The H_i⁰ defect in zinc blende ZnS (32-atom supercell) was studied in GGA-PBE, where its total spin moment ms of the cell equals 1 μB and its maximum local spin moment equals 0.352 μB.
Within GGA-PBE, a (100) slab of epsilon-SnAg3 (film 9.6 angstroms in thickness) is found to have a work function Φ of 4.32 eV.
Within GGA-PBE, the Cd_Mg⁰ defect in ZnCdMgO3 [P-3m1, no. 164] (supercell size: 48 atoms, reference: pure elements) is found to have a formation energy of 3.74 eV.
A (110) thin film of silicon(IV) sulfide (thickness ~10 Å, Se replacing the outermost S atoms) was studied in HSE06@PBE, where its ionization energy equals 7.02 eV.